Calculated properties

* Janus PtSSe in P3m1, sheet, 1 layer: vdW-DF-C09 (remark: doubtful) ionization potential (IP) 5.7 eV